{"formula": "HgZnSTe", "sg": "R3m", "xc": "PBE+D3", "remark": "doubtful: it includes the strain energy of another functional's geometry", "enthalpy of formation [eV/atom]": -0.38}
{"formula": "GeBiSbTe4", "sg": "R3m", "xc": "r²SCAN+rVV10", "enthalpy of formation [eV/atom]": -0.15}
{"formula": "CdSnSeTe", "sg": "R3m", "xc": "GGA-PBE", "enthalpy of formation [eV/atom]": -0.36}
{"formula": "Zn2SSe", "sg": "P63mc", "xc": "r²SCAN", "remark": "doubtful: it includes the strain energy of another functional's geometry", "enthalpy of formation [eV/atom]": -0.90}
{"formula": "TiZrSi4", "sg": "F222", "xc": "GGA-PBEsol", "enthalpy of formation [eV/atom]": -0.63}
{"formula": "beta-PbO", "xc": "LDA", "remark": "doubtful: it includes the strain energy of another functional's geometry", "enthalpy of formation [eV/atom]": -1.29, "expt.": "formation enthalpy -218.1 kJ/mol (massicot, 298.15 K)"}
{"formula": "Pt4Se5STe2", "case": "isolated sheet", "xc": "PET-MAD-S 1.6+D3(BJ) (machine-learned potential)", "enthalpy of formation [eV/atom]": -0.37}
{"formula": "Cs3BrI2", "sg": "Cmmm", "xc": "GGA-PBE", "remark": "doubtful: it includes the strain energy of another functional's geometry", "enthalpy of formation [eV/atom]": -1.68}
{"formula": "MgNa2SiO4", "sg": "Pc", "xc": "MACE-MPA-0 (machine-learned potential)", "enthalpy of formation [eV/atom]": -2.60}
{"formula": "1T-VS2", "xc": "PET-OMat-S (machine-learned potential)", "remark": "doubtful: it includes the strain energy of another functional's geometry", "enthalpy of formation [eV/atom]": -0.86}
{"formula": "HfGeSi2O8", "sg": "P21", "xc": "GGA-PBEsol", "enthalpy of formation [eV/atom]": -2.62}
{"formula": "In2PSb", "sg": "P3m1", "xc": "GGA-PBE", "enthalpy of formation [eV/atom]": -0.11}
{"formula": "NbTa5C6", "sg": "C2/m", "xc": "GGA-PBE", "enthalpy of formation [eV/atom]": -0.66}
{"formula": "Mg2PCl", "sg": "P3m1", "xc": "RPBE", "remark": "doubtful: it includes the strain energy of another functional's geometry", "enthalpy of formation [eV/atom]": -1.05}
{"formula": "VTiS4", "sg": "P2/m", "xc": "PBE+D3(BJ)", "enthalpy of formation [eV/atom]": -1.19}
{"formula": "tetragonal SrHfO3", "sg": "I4/mcm", "xc": "LDA", "enthalpy of formation [eV/atom]": -3.97, "expt.": "SrHfO3 (monoclinic): formation enthalpy -1783.6 kJ/mol (298 K)"}